rock-salt SrS in Fm-3m / AM05 / K0: 50 GPa; vs lab value: bulk modulus 58 GPa
PtTl4 in Im-3m, at 2 GPa / MACE-MPA-0 (machine-learned potential) / K0: 44 GPa
Al3SbAs2 in I-4m2 / PBE+D3(BJ) / K0: 66 GPa
InAl2AsSb2 in P3m1 / DFT-PBE / K0: 48 GPa